At the DD-RSH-CAM with spin-orbit coupling level, orthorhombic LaInO3 (space group Pnma) (on the r2SCAN structure) shows a calculated energy gap of 5.27 eV. According to DFT-PBE, triclinic Hg$_{7}$InS$_{6}$Cl$_{5}$ (space group P$\bar{1}$) has a calculated energy gap of 1.52 eV. When Hg7InS6Cl5 (triclinic) is measured, the band gap is 2.54 eV.